Computed values

Task: estimate the rev-vdW-DF2 result for the reaction Ru(chd)(CO)3* → Ru(cyclo[CH2CHCHCHCHCH])(CO)3* + H* on Ru(0001) precovered with 7.5 O per nm² (1.59 nm² cell, chd: 1,3-cyclohexadiene) (remark: this method missed its lab check on clean surfaces' barriers).
Answer: activation energy from the adsorbed reactant 1.16 eV, transition-state energy relative to the gas-phase reactant -1.46 eV and TS energy shift, covered minus clean surface, gas-referenced 1.74 eV

Q: What does r2SCAN+rVV10 give for rutile TiO2 with 2 Al for Ti and 1 O vacancy in 16 formula units (lowest arrangement found, (101) film at +1% biaxial strain, space group P1) (remark: not checked against measurements; the rutile cell can't hold a distortion that may lower it; for one orientation of the dopants)?
A: The energy of the strained cell relative to the stress-free cell is 6.7 meV per formula unit and the avg. in-plane stress (tensile +, compressive −) is 3.3 GPa.